First-principles data

When an O atom (bonded to 2 In and 2 Zn; 3.41 Å from the defect) at interstitial H (charge +1; as a hydroxyl; nearest metals Zn at 2.5 Å, In at 2.8 Å, In at 2.8 Å, Ga at 3.0 Å and In at 3.1 Å) in a-InGaZnO4 obtained at a quenching rate of 270 K ps⁻¹ is calculated with HSE06 on r2SCAN geometries (remark: such values missed their lab check; a learned potential made the glass), the ¹⁷O quadrupolar coupling constant C_Q is 2.94 MHz.